{"compound": "VAs (vanadium monoarsenide)", "space_group": "P6₃/mmc", "method": "r²SCAN+rVV10", "maximum local magnetic moment [μB]": 1.68, "magnetic polarization J [T]": 0.00, "magnitude of the spin polarisation of the Fermi-level density of states [%]": 0.00, "energy of the lowest non-ferromagnetic order relative to the ferromagnetic state [meV per magnetic atom]": -92}
{"compound": "MgZrO₃ (magnesium zirconium trioxide)", "space_group": "R3c", "method": "HSE06", "formation energy per atom [eV per atom]": -3.24}
{"compound": "TaAu₂", "space_group": "I4/mmm", "method": "r2SCAN", "formation energy per atom [eV per atom]": -0.09}
{"compound": "BeGeN₂", "space_group": "Pmc2₁", "method": "DD-RSH-CAM with spin-orbit coupling", "offset of the lowest direct gap above the band gap calculated with DD-RSH-CAM [eV]": 0.00}
{"compound": "Pd₅Au₄Al", "space_group": "Cmmm", "method": "PBEsol", "formation energy per atom [eV per atom]": -0.30}
{"compound": "Pd₂GeIrTe₂", "space_group": "Pnma", "method": "r2SCAN", "ρ [g cm⁻³]": 10.26, "formation energy ΔEcp relative to the most competing phases [meV/atom]": 122, "E_coh per atom [eV per atom]": 4.27, "DOS(EF) [per eV per atom]": 0.54}
{"compound": "Na4Cu6Mg2As4SeS12", "space_group": "I-42m", "system": "(100) surface", "method": "r2SCAN", "valence band maximum below the vacuum level [eV]": 4.14}
{"compound": "HfTa₂Co₂CuInSn₂(021) surface", "space_group": "Imm2", "system": "without spin polarization", "method": "r2SCAN", "remark": "may be polar", "surface formation energy [J/m²]": 2.19}
{"compound": "rocksaline MgMoN₂", "method": "r²SCAN+rVV10", "net magnetic moment μ [μB per atom]": 0.00}
{"compound": "Zr₄Ti₂TaMoSe₁₆", "space_group": "C2/m", "method": "r²SCAN+rVV10", "remark": "the magnetic order is undecided", "net magnetic moment μ [μB per atom]": 0.12}
{"compound": "Sr₄ZrIr₂O₉", "space_group": "P321", "method": "r2SCAN", "formation energy per atom [eV per atom]": -2.52}
{"compound": "KMgAl₃TiSi₂O₁₂", "space_group": "C2", "method": "r2SCAN", "K0 [GPa]": 67}